Simulation summary

r2SCAN run on cubic Ag₃TaTe₄ (P-43m) finished: computed VBM–CBM gap = 1.47 eV
HSE06 run on MgSc2O4 (Fd-3m) finished: computed VBM–CBM gap = 5.72 eV
HSE06 run on monoclinic KLaSiSe₄ (P2₁) finished: computed VBM–CBM gap = 3.10 eV
G0W0 with spin-orbit coupling run on tetragonal TlAg₂AlTe₄ (I-4) finished: computed VBM–CBM gap = 0.71 eV